DFT results

PBE0-1/3 gives kesterite Cu2ZnSnSe4 (I-4) (remark: doubtful) a computed largest gap near E_F of 1.993 eV. In experiments on it, the band gap is 1.05 eV (single crystal, electrolyte electroreflectance).